Computed values

Q: What does r2SCAN give for PtNi₄Nb [No. 216]?
A: The magnetization is 0.16 T and the electron spin polarisation at εF is -19 %.

Q: What does r2SCAN give for Pa₃Cs₄Ge₄O₁₇ [No. 12]?
A: The magnetization is 0.022 T and the electron spin polarisation at εF is 100 %.

Task: estimate the r2SCAN result for HfTaMn [Imma].
Answer: magnetization 0.15 T and electron spin polarisation at εF -12 %

Q: What does r2SCAN give for CuNi₂Co [No. 123]?
A: The magnetization is 0.84 T and the electron spin polarisation at εF is -61 %.

Task: estimate the r2SCAN result for Pt₄Pd₄Ir [No. 139].
Answer: magnetization 0.34 T and electron spin polarisation at εF -40 %

Q: What does r2SCAN+U give for Mg2MnVO6 [P1]?
A: The magnetization is 0.47 T.

Q: What does r2SCAN give for CoNi4Pt3 [P4/mmm]?
A: The magnetization is 0.73 T and the electron spin polarisation at εF is -66 %.

Q: What does r2SCAN give for ZnY₄Te [No. 62]?
A: The magnetization is 0.014 T and the electron spin polarisation at εF is -15 %.